the reaction (Cp)* → cyclo[CCHCHCHCH]* + H* on Co(0001)
functional: harmonic transition-state theory on r²SCAN+rVV10//rev-vdW-DF2
remark: the same calculation in rev-vdW-DF2 missed its lab check on barriers
log10 k_fwd (s⁻¹) at 200 °C: 0.4
log10 k_fwd (s⁻¹) at 300 °C: 2.7
log10 k_fwd (s⁻¹) at 400 °C: 4.4
lg(k_rev/s⁻¹) at 300 °C, site-normalised, unit coverages: 7.7

gaseous SnMe3(NHtBu), name: (tert-butylamido)trimethyltin
functional: PBE0-D3(BJ)//ωB97X-D3(BJ)
remark: not checked against measurements
vertical ionization energy: 7.68 eV
adiabatic ionization potential: 7.14 eV

a-InGaZnO (In:Ga:Zn = 1:3:2), Zn atom (bonded to 4 O at 1.97 to 2.14 Å), defect-free, melt-quenched sample 5
functional: LAK on r²SCAN geometries
remark: such values missed their lab check; a learned potential made the glass
⁶⁷Zn quadrupole coupling C_Q (eQV_zz/h): -18.5 MHz

Ru(CH3CH(CH2)CH3)Cl(CO)3 adsorbed on the Al-terminated RuAl(100) surface
functional: rev-vdW-DF2
remark: this method missed its lab check
E_form (ref. Ru(s), CH4(g), H2O(g), HCl(g), H2(g)): 5.40 eV

bare Cu(111), band of the in-plane vibration of H bonded to three Cu (2 modes per cell) at the reacting site after the step EtSH → SEt* + H* (EtSH dissociates at a bond to H), 0.9 nm² cell
functional: DFT (PBEsol)
remark: such values missed their lab check in r2SCAN+rVV10; the product may have lower forms
intensity-weighted centroid of the harmonic frequencies: 844 cm^-1

amorphous InGaZnO4, O atom (bonded to 1 In, 1 Ga and 1 Zn; 3.21 Å from the defect) at interstitial H (charge +1; as a hydroxyl; nearest metals Zn at 2.4 Å, Zn at 2.5 Å, Zn at 2.6 Å, In at 2.7 Å and Zn at 2.9 Å)
functional: r2SCAN meta-GGA
remark: not checked against measurements; a learned potential made the glass; includes a lasting rearrangement of the glass; without the cell's charged background, about 0.2 eV higher per unit of positive charge; with the core hole its sign may differ
initial-state O 1s core-level binding energy shift relative to the O average in the defect-free film: -0.07 eV
initial-state contribution to the O 1s binding energy shift, referenced to the same atom with no defect present: -0.08 eV

amorphous HfO2 with 6.7 OH per nm², reaction Hf(NMe2)4 → HfC8H24N4(H)* (in which the surface's O-H bond parts, with what it took from the surface in brackets; Hf(NMe2)4 = tetrakis(dimethylamido)hafnium) at a full inhibitor layer of acetylacetone (enol) (bound by Hacac + OH* → C5H7O2* + H2O; 3.3 per nm²), less one molecule per cell,, 1.19 nm² cell, gas at 10 Pa
functional: transition-state theory on r²SCAN+rVV10
remark: not checked against measurements; from a constrained structure, not a true saddle; one patch of a glass that a learned potential made; the product can fall back, so it assumes a further step that takes 1 s; the top may be a constrained point on the way into the layer; with estimated vibrations
log10 of the net rate per site in s⁻¹ at 150 °C, ignoring competing reactions: -13.9
log10 of the net rate per site in s⁻¹ at 250 °C, ignoring competing reactions: -15.2
log10 of the net rate per site in s⁻¹ at 350 °C, ignoring competing reactions: -16.1

bond scission of adsorbed WF5 that gives WF4* and F* on tungsten (110)
functional: harmonic transition-state theory on RPBE//rev-vdW-DF2
remark: the saddle is mainly another motion than the bond's breaking
log10 k_fwd (s⁻¹) at 200 °C: 8.5
log10 k_fwd (s⁻¹) at 300 °C: 9.2
log10 k_fwd (s⁻¹) at 400 °C: 9.6
lg(k_rev/s⁻¹) at 300 °C, site-normalised, unit coverages: 3.8

gas-phase dissociative ionization e⁻ + SiCl2(NMe2) → SiCl(NMe2)⁺ + Cl + 2 e⁻
functional: B2GP-PLYP-D3(BJ)//ωB97X-D3(BJ)
remark: not checked against measurements
thermochemical threshold Eth(0 K): 11.14 eV

an O vacancy with added S near the interface of amorphous Al2O3 on amorphous InGaZnO4, 0.4 Å into the amorphous Al2O3 from interface 2
functional: r2SCAN meta-GGA
remark: one site in one model; includes a wider rearrangement of the stack; an unsure charge correction; a lower structure may be missing; not checked against measurements
passivation reaction energy (negative if exothermic) exchanging atoms with orthorhombic S8 (Fermi level at mid-gap of amorphous InGaZnO4): 0.11 eV
energy of the passivation reaction with H2S that releases H2 (negative = exothermic), EF at midgap of amorphous InGaZnO4: 0.39 eV

Ru(0001) with O adatoms occupying 25% of the hcp hollow sites in a (2×2) array, bis(ethylcyclopentadienyl)ruthenium adsorbed, surface cell area 1.01 nm²
functional: RPBE//r²SCAN+rVV10
remark: not checked against measurements; crowded by its periodic images
molecular adsorption energy (negative if bound): 0.57 eV

clean Si(111)-2×2 with adatoms, band of the symmetric Si-H stretch of SiH2 bonded to two Si (one mode per cell) at the reacting site after the step Si2H6(g) → Si2H5* + H* (at an adatom and the nearest rest atom (bare Si and bare Si)), 1.5 nm² surface cell
functional: rev-vdW-DF2
remark: the product may have lower forms
bond length averaged over the stretching bonds: 1.503 Å

perovskite SrTiO3:Zn,Nb (1 Zn_Ti + 2 Nb_Ti per 4 f.u.), space group P1, fully optimized lattice, most stable atomic arrangement found
functional: r²SCAN+rVV10
remark: not checked against measurements
average distance from Zn to its bonded neighbors: 2.068 Å
minimum bond length around Zn: 2.046 Å
ECoN(Zn): 6
maximum atomic displacement of Zn relative to its ideal position: 0.03 Å
maximum atomic displacement of O relative to its ideal position: 0.32 Å

one Mn atom on free-standing monolayer 1T-ZrS2 with two S vacancies, one in each face and as close as they can be
functional: HSE06+rVV10 on r²SCAN+rVV10 geometries
remark: the same calculation in r2SCAN+rVV10 missed its lab check; includes a lasting relaxation of the sheet; the empty opening is metastable
maximum binding energy over all sites, relative to the free atom (positive = bound): 2.47 eV
energy at the penetration transition state, referenced to the free atom: -0.71 eV
energy of the most strongly bound site measured from the adatom state on the pristine sheet: -0.14 eV
energy at the through-sheet saddle point with respect to an adatom on the defect-free sheet: 1.62 eV

α-Al2O3 in R-3c, F on O's site next to N on O's site, in its lowest form at each charge
functional: r2SCAN meta-GGA
remark: not checked against measurements
relaxation volume in charge state 0: 3.9 Å^3
slope of the defect formation energy versus biaxial strain in the (001) plane (tensile positive) for charge state 0: -97 meV/%
dE_f/dε for uniaxial stress ∥ [100] (ε > 0 in tension, q = 0, min. over orientations): -59 meV/%
strain derivative of the defect formation energy for uniaxial stress along [100] (tensile strain positive), charge state 0, maximum over defect orientations: -7 meV/%

Si_Hf at the 180° domain wall on (010) in polar orthorhombic HfO2 (space group Pca2_1), with the tetragonal pattern reversed and the polar layers in register, which is locally Pbca, at +1% biaxial strain across the polar axis, charge 0, defect at (0, 0, 0) of the non-polar parent's cell, one defect per 53 Å² of wall, wall moving with oxygen crossing the cation plane
functional: LDA on r²SCAN+rVV10 geometries
remark: not checked against measurements; a lower path may be missing
Eb (wall step through the defect, easier direction): 0.741 eV
Eb (wall step through the defect, harder direction): 1.230 eV
Ea for domain-wall motion past the defect (overall, easy direction): 1.288 eV
overall energy barrier for the domain wall to pass the defect, harder direction: 1.288 eV